Calculated properties

Calculations on gaseous GeCl4 (name: germanium tetrachloride) with G0W0@ωB97X-D3(BJ)//ωB97X-D3(BJ) (remark: not checked against measurements) yield an IE of occupied level 6, numbered from the top with degenerate levels merged of 25.7 eV and an IE of occupied level 7, numbered from the top with degenerate levels merged of 27.2 eV.